compound & symmetry & case & functional & result \\
\hline
CdZnSnO4 & Pmc2_1, no. 26 & at p = 4 GPa & PBE & lattice constant a 3.160 Å; lattice constant b 5.362 Å; lattice constant c 9.961 Å; density 7.093 g/cm³; mean distance to the nearest neighbour 2.083 Å \\
Mo2IrCu & Pmm2, no. 25 & at p = 8 GPa & PBEsol & density of states at the Fermi level 0.662 states/eV per atom; mean Fermi velocity 4.136 10⁵ m/s \\